transition-state theory on ωB97M-V//PBE0-D3(BJ) predicts that the gas-phase reaction MoF6 + NH3 → MoF5(NH2) + HF (remark: not checked against measurements; the barrier from the reactants' complex may be much higher) has a log10(k_obs/s⁻¹) under pseudo-first-order conditions, 100 Pa co-reactant, 200 °C of -5.2, a log10(k_obs/s⁻¹) under pseudo-first-order conditions, 100 Pa co-reactant, 300 °C of -3.8 and a log10(k_obs/s⁻¹) under pseudo-first-order conditions, 100 Pa co-reactant, 400 °C of -2.8.